{"formula": "wurtzite GaN", "sg": "P63mc", "case": "As–Li defect pair (As_N–Li_Ga), charge +1, spin 1/2, about C1 symmetry, nucleus: Li with 3 N at 1.89 to 2.06 Å, 1 As at 2.32 Å and 3 Ga at 2.41 to 2.58 Å, part of the defect, 2.32 Å from the atom with the most spin", "xc": "PBEsol on HSE06 geometries", "remark": "a lower, rearranged state exists", "isotropic hyperfine constant a(⁷Li) [MHz]": 8.88, "axial component b of the ⁷Li hyperfine tensor (A∥ = A_iso + 2b) [MHz]": -0.75, "spin density integrated over the atom's Voronoi cell [electrons]": 0.010}